Calculated properties

| compound | space group | system | functional | remark | result |
|---|---|---|---|---|---|
| Ba3 Na1 O6 Sb1 | R-3c, No. 167 | at 600 K | r2SCAN | - | lattice thermal conductivity κ_L 2.1 W m⁻¹ K⁻¹; isotopically pure κ_ph 2.1 W m⁻¹ K⁻¹; polycrystalline lattice thermal conductivity (100 nm grain size) 1.7 W m⁻¹ K⁻¹; phononic thermal diffusivity 0.86 mm²/s; C_V 2.39 MJ/(m³ K); heat-capacity-weighted anharmonic phonon linewidth as a percentage of frequency 4.8 |
| Mo1 Se6 W2 | P-6m2, No. 187 | - | r2SCAN+rVV10 | - | Mo–Se nearest-neighbor distance 2.53 Å; W–Se nearest-neighbor distance 2.53 Å |
| Ga1 In1 S3 Te1 Zn1 | P1, No. 1 | - | r2SCAN+rVV10 and r2SCAN | signs depend on the cell's orientation | piezo constant e31 0.03 C/m2; piezo constant e32 -0.09 C/m2; piezo constant e33 -0.01 C/m2; piezo constant e34 0.05 C/m2; piezo constant e35 0.07 C/m2; piezo constant e36 -0.23 C/m2 |
| Cr2 O5 P1 | C2/c, No. 15 | - | r2SCAN+U | - | square root of the a-axis mean-square displacement of O at 298 K 0.075 Å; r.m.s. amplitude of vibration of oxygen parallel to the b axis at 298 K 0.085 Å; u_rms,∥c(O, 298 K) 0.094 Å |
| Ba1 Ca1 Mn1 Te3 | Cmcm, No. 63 | - | r2SCAN+rVV10 | without LO-TO splitting | highest optical phonon frequency at Γ 220 cm-1 |
| Lu2 O5 Zr1 | Cmcm, No. 63 | - | r2SCAN | - | Raman shift of the strongest line 581 cm-1; integrated intensity of the strongest Raman line as a percentage of the total 17; Raman efficiency of the strongest peak 61 ×10⁻⁹ per cm per sr; sum of the scattering efficiencies of all Raman lines 350 ×10⁻⁹ per cm per sr; ⟨ε_∞⟩ 3.71 |
| Hg1 Li1 P1 S4 | I-4, No. 82 | at 300 K | r2SCAN | - | frequency ω at which the normalized cumulative κ_L of 100 nm grains reaches 50% 25 cm-1; frequency ω at which the normalized cumulative κ_L of 100 nm grains reaches 90% 140 cm-1 |
| Al1 Cr4 Cu1 Se8 | F-43m, No. 216 | - | r2SCAN | - | per-axis rms displacement of Cu atoms from equilibrium at 298 K 0.104 Å; per-axis rms displacement of Al atoms from equilibrium at 298 K 0.084 Å; per-axis rms displacement of Cr atoms from equilibrium at 298 K 0.079 Å; per-axis rms displacement of Se atoms from equilibrium at 298 K 0.082 Å |